isolated neutral Se–Xe diatomic system, energetically most favorable electronic state identified | scalar-relativistic r2SCAN | energy of the next electron configuration found above the lowest (2.8 Å apart) 0.42 eV | energy of the next electron configuration found above the lowest (3 Å apart) 0.69 eV | energy of the next electron configuration found above the lowest (3.25 Å apart) 0.38 eV | energy of the next electron configuration found above the lowest (3.5 Å apart) 0.20 eV